{"compound": "InAl2NAs2", "space_group": "P3m1", "system": "+3% biaxial strain in the (0001) plane", "method": "PET-OMAD-S (machine-learned potential)", "atomic volume [A^3/atom]": 21.0}
{"compound": "Cu3Rh2Pt", "space_group": "P3m1", "method": "SevenNet-l3i5 (machine-learned potential)", "elastic stiffness constant C44 [GPa]": 51.80, "νH": 0.360, "polycrystalline longitudinal sound velocity [km s⁻¹]": 4.809, "polycrystalline shear wave velocity [km s⁻¹]": 2.252, "θD from elastic constants [K]": 316.6}
{"compound": "H2SO4", "space_group": "C2/c", "system": "at 6 GPa", "method": "HSE06+D3(BJ)", "frequency of the lowest Γ-point optical mode (negative values denote imaginary frequencies) [1/cm]": 51.24}
{"compound": "Cu5Sb", "space_group": "C2/m", "method": "WC", "N(E) within ~0.2 eV of EF [states/eV per atom]": 0.279}